{"compound": "bare hexagonal La₂O₃(0001) surface", "system": "O atom (bonded to H and C, and to La of the surface; donating an H bond to O) of intact adsorbed iPrOH, adsorbed at an areal density of 0.83/nm²", "method": "r2SCAN+rVV10", "bonded O–H distance [Å]": 1.00, "bonded O–C distance [Å]": 1.43, "length of the O-La bond to the substrate [Å]": 2.66, "H···O distance as donor D in D–H···O [Å]": 1.66, "height z (z = 0 at the top heavy atom of the adsorbate-free surface) [Å]": 2.0}
{"compound": "hydroxylated monoclinic HfO2(-111), with 2.3 terminal OH and 2.3 bridging OH per nm²", "system": "surface O atom (bonded to H and Hf, and to Ga of the adsorbate; donating an H bond to O; level with the adsorbate-free surface's top heavy atom) beside intact adsorbed GaCl3, coverage 0.76 per nm²", "method": "r2SCAN+rVV10", "bonded O–H distance [Å]": 0.98, "bonded O–Hf distance [Å]": 2.17, "O–Ga bond length to the adsorbate [Å]": 1.86, "H···O distance as donor D in D–H···O [Å]": 1.91}
{"compound": "hydroxylated α-Al₂O₃(0001) surface with 15.3 bridging OH groups per nm²", "system": "surface O atom (bonded to H and 2 Al, and to Al of the adsorbate; donating 2 H bonds to O; 0.2 Å above the adsorbate-free surface's top heavy atom) beside intact adsorbed Al2Me6, adsorbed at an areal density of 0.73/nm²", "method": "r2SCAN+rVV10", "remark": "partly dissociated, with a bond stretched by over 18%", "bonded O–H distance [Å]": 0.99, "d_min(O–Al) [Å]": 1.91, "largest bonded O–Al distance [Å]": 2.20, "O–Al bond length to the adsorbate [Å]": 1.90, "H···O length of the shortest donated hydrogen bond [Å]": 2.01}